Within PBEsol+DMFT, AsBaO6V [P312, no. 149] is found to have a computed bandgap of 2.05 eV.
Within WC, NiCu4 [I4/m] is found to have a computed bandgap of 0.00 eV. As measured, Cu0.8Ni0.2 (alloy) has a band gap of 0 eV (metallic, no gap).
Within GLLB-SC, Mg3S2SeTe3Zn3 [Cm, no. 8] (+2% [010] uniaxial strain) is found to have a computed bandgap of 2.83 eV.
Within AM05, Mn2Sb2Sr [P-3m1, no. 164] ((0001) biaxial strain, ε = -2%) (remark: not the ground state) is found to have a computed bandgap of 0.00 eV.
Within HISS, Cd2Ni3Si [R-3m, no. 166] is found to have a computed bandgap of 0.00 eV.
tetragonal PbTiO3 [P4mm] (+4.5% biaxial strain in the (110) plane, other dimensions held) was studied in LDA, where its computed bandgap equals 1.58 eV.
Within HISS+SOC, Hg2Mg3S6Zn [P3m1, no. 156] is found to have a computed bandgap of 2.08 eV.
CdSeTeZn [I212121, no. 24] was studied in r2SCANh, where its computed bandgap equals 1.67 eV.